| compound | system | functional | remark | q(EF = E_VBM), GaN [e] | thermodynamically stable charge state at EF = E_CBM in GaN [e] |
|---|---|---|---|---|---|
| (V_N + F) near the interface of polar-oriented GaN with overlying Si3N4 | Si3N4/GaN interface #2 (N-polar, (000-1)), 1.4 Å on the amorphous Si3N4 side | hybrid DFT (HSE06) | one site in one model; shallow levels aren't counted | 2 | 0.00 |
| H_i near the SiO2/GaN interfaces (polar faces of GaN) | 1.6 Å into the amorphous SiO2 from interface 1, the Ga face, (0001), of GaN against SiO2, bonded to 1 O at charge +1, bonded to 1 Ga at charge -1 | hybrid DFT (HSE06) | one site in one model; shallow levels aren't counted | 1 | -1 |
| F on N's site near the interface of Al2O3 on GaN(0001) | 0.4 Å into the GaN from interface 1, the Ga face, (0001), of GaN against Al2O3 | TASK | one site in one model; shallow levels aren't counted; includes a wider rearrangement of the stack | 2 | -2 |